a Ge dangling bond (backed by three Ge) near the interface of GeO2 on Ge(110), 0.7 Å into the Ge from interface 2
functional: HSE
remark: one site in one model; one charge is only metastable; this method failed its lab check on Si and SiC
(+1/0) charge transition level above the Ge VBM: -0.23 eV
energy from the +1/0 defect level up to the conduction band minimum of germanium: 0.90 eV
(+1/0) charge transition level above the a-GeO2 VBM: 3.18 eV
(+1/0) charge transition level below the CBM of amorphous GeO2: 2.01 eV

O vacancy complexed with added hydrogen near the interface of a HfO2 film with its Ge(001) substrate, a-HfO2 region, 0.4 Å from interface 1 (top face of Ge(001) facing HfO2)
functional: r²SCAN
remark: one site in one model; a metastable level in HSE06; includes a wider rearrangement of the stack; the same calculation in HSE06 missed its lab check
(+3/+2) charge transition level above the Ge VBM: 0.14 eV

O interstitial close to the Ge(001)/Al2O3 interface, 0.6 Å into the Ge from interface 2, the lower (001) face of Ge against Al2O3, bonded to 2 Ge at charge 0, bonded to 1 Al + 2 Ge at charge -2
functional: TASK
remark: one site in one model; not converged with the cell's size; the same calculation in HSE06 missed its lab check
(0/-2) charge transition level above the Ge VBM: 0.71 eV